Formula  Case  Method  Remark  Result
the reaction Mo(N(CH3)2)2* + H* → Mo(N(CH3)2)* + HN(CH3)2* on Mo(111)  -  r²SCAN+rVV10//rev-vdW-DF2  this method puts whole depositions too far uphill  surface reaction energy ΔE, each adsorbate in its own cell 0.77 eV
bare (0001) face of ruthenium  reaction MoO2Cl2 → MoOCl2* + O* at a full inhibitor layer of butylphosphonic acid (bound by BuPO3H2 → PC4H10O3* + ½ H2; 5.7 per nm²), 1.57 nm² surface unit cell  rev-vdW-DF2//r²SCAN+rVV10  not checked against measurements; includes a rearrangement of the surface; other bonds change too; the inhibitors move aside, over an unknown barrier; the reference layer relaxed to a lower form  ΔE$_{r}$ for forming the adsorbed products from the non-interacting reactants -0.31 eV
methylated amorphous SiO$_{2}$ with 2.8 Si-CH$_{3}$/nm² and 1.4 OH/nm² (model of SiOCH)  reaction tBuCOOH → C5H10O2(CH3)* (in which the surface's Si-C bond parts, with what it took from the surface in brackets; tBuCOOH = pivalic acid), 1.45 nm² surface unit cell  r²SCAN+rVV10  not checked against measurements; one patch of a glass that a learned potential made; the slab may have a lower form  ΔE$_{r}$ for forming the adsorbed products from the non-interacting reactants -0.87 eV